Sn$_{2}$Ge$_{2}$Se$_{3}$Te (P4/mmm) by DFT-LDA -> average volume per atom 24.7 Å3/atom